Calculated properties

Compound  Symmetry  Functional  Remark  Result
Na-Os-Pb compound Na₃Os₅Pb₂  P-3m1, trigonal  r2SCAN meta-GGA  -  computed band gap Eg 0.00 eV
V-In-Sn compound V₃In₂Sn₅  Amm2, orthorhombic  r2SCAN meta-GGA  -  heat of formation -0.04 eV atom⁻¹
Sc₄C₃ (scandium carbide)  I4/mmm, tetragonal  r2SCAN meta-GGA  the magnetic order is undecided  maximum on-site magnetic moment 0.10 μB; μ_0M_s 0.11 T; magnitude of the spin polarisation P at the Fermi energy 18 %
Cu₅RuO₄ (copper ruthenium oxide)  P-1, triclinic  r2SCAN meta-GGA  -  net spin moment 0.00 Bohr magnetons per atom